Computed values

PBEsol run on InZnAg₆ (P4/mmm), neutral Zn on the In site (Zn_In), 32-atom supercell finished: electronic density of states near the Fermi level (within about 0.4 eV) = 0.296 states/eV per atom
LAK run on Sc3YAl2N6 (Pmm2) finished: calculated largest spacing between adjacent energy levels near the Fermi level = 1.129 eV, calculated E_gap (HOMO-LUMO) = 1.129 eV
SCAN run on rhodochrosite (MnCO3) (R-3c) finished: maximum site-projected spin moment = 4.575 μB [lab value: ordered moment = 5 μB (calcite, for Mn)]
PW91 run on Al₄P₃As(010) slab (Cm), t_film = 7.9 Å finished: calculated min. direct gap = 1.586 eV